Calculations on ordered Si2.5Ge0.5N4 (Pm) (-1.5% biaxial strain in the (001) plane) with PBE yield a volume of 11 Å³ per atom.